First-principles data

Crystal, Symmetry, Method, Remark, ΔH_f [eV atom⁻¹]
Au2IK3, P4/mmm, rSCAN, doubtful: it includes the strain energy of another functional's geometry, -0.75
ordered Ga0.25Al0.75P0.75As0.25, P3m1, r²SCAN+D3(BJ), -, -0.63
Rb2Na2SeTe, P4mm, DFT-PBEsol, -, -1.03
Al4CuPt2Rh, P4mm, DFT-r2SCAN, -, -0.84